crystal  symmetry  method  result
CrCoP2  P21/m  r2SCAN+SOC  Cr orbital magnetic moment (spin quantization axis along b) 0.000 Bohr magnetons; Co orbital magnetic moment (spin quantization axis along b) 0.020 Bohr magnetons; Cr orbital magnetic moment (spin quantization axis along [203]) -0.004 Bohr magnetons; Co orbital magnetic moment (spin quantization axis along [203]) 0.016 Bohr magnetons
Mn2RhPt  I4/mmm, No. 139  r2SCAN+SOC  μ_orb of Mn (spins ∥ c) 0.017 Bohr magnetons; orbital moment μ_L of Mn for spins parallel to the a axis 0.020 Bohr magnetons
MnFePt2  P4/mmm, No. 123  r2SCAN+SOC  μ_orb of Mn (spins ∥ c) 0.028 Bohr magnetons; μ_orb of Fe (spins ∥ c) 0.069 Bohr magnetons; μ_orb of Pt (spins ∥ c) 0.048 Bohr magnetons; orbital moment μ_L of Mn for spins parallel to the a axis 0.024 Bohr magnetons; orbital moment μ_L of Fe for spins parallel to the a axis 0.048 Bohr magnetons; orbital moment μ_L of Pt for spins parallel to the a axis 0.053 Bohr magnetons
MnVTe4  P2/m, No. 10  r2SCAN+SOC  m_orb(Mn) for M ∥ [1 0 −0.71] 0.060 Bohr magnetons; m_orb(V) for M ∥ [1 0 −0.71] -0.044 Bohr magnetons; Mn orbital magnetic moment (spin quantization axis along b) 0.065 Bohr magnetons
CaYCo4P4  P4/mmm  r2SCAN+SOC  μ_orb of Y (spins ∥ c) 0.004 Bohr magnetons; μ_orb of Co (spins ∥ c) 0.029 Bohr magnetons; orbital moment μ_L of Y for spins parallel to the a axis 0.007 Bohr magnetons; orbital moment μ_L of Co for spins parallel to the a axis 0.016 Bohr magnetons
MnNiIr2  P4/mmm, No. 123  r2SCAN+SOC  μ_orb of Ir (spins ∥ c) 0.067 Bohr magnetons; orbital moment μ_L of Ir for spins parallel to the a axis 0.099 Bohr magnetons
ScCoPtAl  F-43m, No. 216  r2SCAN+SOC  μ_orb of Co (spins ∥ c) 0.034 Bohr magnetons; μ_orb of Pt (spins ∥ c) 0.025 Bohr magnetons; orbital moment μ_L of Co for spins parallel to the a axis 0.044 Bohr magnetons
Ba2AlRuO6  R-3m, No. 166  r2SCAN+SOC  μ_orb of Ru (spins ∥ c) -0.009 Bohr magnetons; orbital moment μ_L of Ru for spins parallel to the a axis -0.013 Bohr magnetons
Sr2AlRuO6  R-3m  r2SCAN+SOC  μ_orb of Ru (spins ∥ c) -0.012 Bohr magnetons; orbital moment μ_L of Ru for spins parallel to the a axis -0.015 Bohr magnetons
In3CrF6  P4/mnc, No. 128  r2SCAN+SOC  μ_orb of Cr (spins ∥ c) -0.025 Bohr magnetons; orbital moment μ_L of Cr for spins parallel to the a axis -0.025 Bohr magnetons
MnZnAl2  I4/mmm  r2SCAN+SOC  μ_orb of Mn (spins ∥ c) 0.015 Bohr magnetons; orbital moment μ_L of Mn for spins parallel to the a axis 0.015 Bohr magnetons
Au2MnSn  P4/mmm  r2SCAN+SOC  μ_orb of Mn (spins ∥ c) -0.001 Bohr magnetons; μ_orb of Sn (spins ∥ c) -0.002 Bohr magnetons; orbital moment μ_L of Mn for spins parallel to the a axis -0.007 Bohr magnetons; orbital moment μ_L of Sn for spins parallel to the a axis -0.006 Bohr magnetons
double perovskite cesium sodium iron chloride  -  r2SCAN+SOC  μ_orb of Fe (spins ∥ c) 0.029 Bohr magnetons; μ_orb of Cl (spins ∥ c) 0.003 Bohr magnetons; orbital moment μ_L of Fe for spins parallel to the a axis 0.029 Bohr magnetons; orbital moment μ_L of Cl for spins parallel to the a axis 0.003 Bohr magnetons
CrRu2Ir5  Fmm2, No. 42  r2SCAN+SOC  μ_orb of Ru (spins ∥ c) 0.024 Bohr magnetons; orbital moment μ_L of Ru for spins parallel to the a axis 0.023 Bohr magnetons
Sr6MnO8  Fm-3m  r2SCAN+SOC  μ_orb of Mn (spins ∥ c) -0.017 Bohr magnetons; orbital moment μ_L of Mn for spins parallel to the a axis -0.017 Bohr magnetons
FePd6Au5  Cmmm  r2SCAN+SOC  orbital moment μ_L of Fe for spins parallel to the a axis 0.067 Bohr magnetons; Fe orbital magnetic moment (spin quantization axis along b) 0.059 Bohr magnetons
FeCoAs4  P2/m, No. 10  r2SCAN+SOC  m_orb(Fe) for M ∥ [0.78 0 1] 0.013 Bohr magnetons; m_orb(Co) for M ∥ [0.78 0 1] 0.037 Bohr magnetons; Fe orbital magnetic moment (spin quantization axis along b) 0.015 Bohr magnetons; Co orbital magnetic moment (spin quantization axis along b) 0.019 Bohr magnetons
MnPd5In4  P4/mmm, No. 123  r2SCAN+SOC  μ_orb of Mn (spins ∥ c) 0.014 Bohr magnetons; orbital moment μ_L of Mn for spins parallel to the a axis 0.010 Bohr magnetons
SrEuGe2N4  I-4  r2SCAN+SOC  μ_orb of Sr (spins ∥ c) -0.001 Bohr magnetons; μ_orb of Eu (spins ∥ c) -0.020 Bohr magnetons; orbital moment μ_L of Sr for spins parallel to the a axis -0.002 Bohr magnetons; orbital moment μ_L of Eu for spins parallel to the a axis -0.025 Bohr magnetons
Ba2ThTcO6  Fm-3m, No. 225  r2SCAN+SOC  μ_orb of Tc (spins ∥ c) -0.059 Bohr magnetons; μ_orb of O (spins ∥ c) 0.003 Bohr magnetons; orbital moment μ_L of Tc for spins parallel to the a axis -0.058 Bohr magnetons; orbital moment μ_L of O for spins parallel to the a axis 0.003 Bohr magnetons
Sc3FePd2  P4/mmm, No. 123  r2SCAN+SOC  μ_orb of Fe (spins ∥ c) 0.054 Bohr magnetons; orbital moment μ_L of Fe for spins parallel to the a axis 0.058 Bohr magnetons
Ti2CoPd9  P4/mmm  r2SCAN+SOC  μ_orb of Co (spins ∥ c) 0.073 Bohr magnetons; Co orbital magnetic moment (spin quantization axis along b) 0.094 Bohr magnetons
NaMnTeO6  P-31c  r2SCAN+SOC  m_orb(Mn) for M ∥ [0 0.61 1] -0.019 Bohr magnetons; Mn orbital magnetic moment (spin quantization axis along [210]) -0.019 Bohr magnetons
MnPd9Ag2  P4/mmm, No. 123  r2SCAN+SOC  μ_orb of Mn (spins ∥ c) 0.014 Bohr magnetons; orbital moment μ_L of Mn for spins parallel to the a axis 0.015 Bohr magnetons
Rh2CuZn  P4/mmm, No. 123  r2SCAN+SOC  μ_orb of Rh (spins ∥ c) 0.037 Bohr magnetons; μ_orb of Cu (spins ∥ c) 0.011 Bohr magnetons; orbital moment μ_L of Rh for spins parallel to the a axis 0.045 Bohr magnetons; orbital moment μ_L of Cu for spins parallel to the a axis 0.008 Bohr magnetons
HfTi2Sn  P4/mmm, No. 123  r2SCAN+SOC  μ_orb of Ti (spins ∥ c) -0.031 Bohr magnetons; orbital moment μ_L of Ti for spins parallel to the a axis -0.051 Bohr magnetons
Cd3MnI8  R-3m, No. 166  r2SCAN+SOC  m_orb(Mn) for M ∥ [−1 1 −0.10] 0.026 Bohr magnetons; Mn orbital magnetic moment (spin quantization axis along [110]) 0.026 Bohr magnetons
Ra2CrF6  Cmce, No. 64  r2SCAN+SOC  Cr orbital magnetic moment (spin quantization axis along b) -0.014 Bohr magnetons
CrIr2Pd  R-3m, No. 166  r2SCAN+SOC  m_orb(Ir) for M ∥ [0.50 1 0.01] 0.032 Bohr magnetons
Mn2CoInC  P4/mmm, No. 123  r2SCAN+SOC  orbital moment μ_L of C for spins parallel to the a axis -0.001 Bohr magnetons
CrNiRhIr  Pmm2  r2SCAN+SOC  μ_orb of Rh (spins ∥ c) 0.045 Bohr magnetons; μ_orb of Ir (spins ∥ c) 0.124 Bohr magnetons
HfFeAl  Imma, No. 74  r2SCAN+SOC  Hf orbital magnetic moment (spin quantization axis along b) -0.055 Bohr magnetons; Al orbital magnetic moment (spin quantization axis along b) -0.008 Bohr magnetons; orbital moment μ_L of Hf for spins parallel to the a axis -0.051 Bohr magnetons; orbital moment μ_L of Al for spins parallel to the a axis -0.004 Bohr magnetons